Calculated properties

Compound, Symmetry, Case, Functional, Remark, Result
hexagonal Nb4BC7, P-6m2, -, PET-OMAD-S (machine-learned potential), doubtful: it relaxed to a cell whose proportions differ from the given one's by over 8%, enthalpy of formation 0.39 eV/atom
tetragonal AgPt4Te8, I-4m2, -, r²SCAN, -, mean density of states in a window of roughly ±0.4 eV centred on E_F 0.401 states/eV per atom
monoclinic Ni4Pt3Co2Fe3, Pm, "neutral Co monovacancy (V_Co) (next to 4 Fe, 2 Ni and 6 Pt), 24 atoms/cell", HSE06, -, mean density of states in a window of roughly ±0.4 eV centred on E_F 0.291 states/eV per atom; spin polarization near the Fermi level -27.14 %; total spin magnetic moment of the cell 34.63 μB; largest atomic spin magnetic moment 3.554 μB
tetragonal Pt6CrSb, P4/mmm, "neutral Cr-on-Sb antisite defect (Cr_Sb), 32 atoms/cell", PBEsol, -, mean density of states in a window of roughly ±0.4 eV centred on E_F 1.002 states/eV per atom; spin polarization near the Fermi level 50.97 %; total spin magnetic moment of the cell 15.77 μB; largest atomic spin magnetic moment 3.007 μB
monoclinic Ta5Zr3C8, Cm, "neutral C monovacancy (V_C) (site 6 of 8), 48 atoms/cell", HSE06, -, mean density of states in a window of roughly ±0.4 eV centred on E_F 0.218 states/eV per atom
cubic NiSrO3, Pm-3m, "Co substitutional on Ni (Co_Ni), sublattice concentration 1/8", HSE06, doubtful, mean density of states in a window of roughly ±0.4 eV centred on E_F 0.217 states/eV per atom; spin polarization near the Fermi level 84.24 %; total spin magnetic moment of the cell 5 μB; largest atomic spin magnetic moment 3.186 μB
cubic Mn5CuS8, F-43m, "neutral Cu self-interstitial (Cu_i), 28-atom supercell, elemental reference states", PBEsol, -, ΔE_f 1.34 eV
orthorhombic Ir4FeRu (110) surface, Pmmm, 4.4 Å thick film, TASK, -, mean density of states in a window of roughly ±0.2 eV centred on E_F 1.164 states/eV per atom; spin polarization near the Fermi level -4.53 %; largest atomic spin magnetic moment 3.407 μB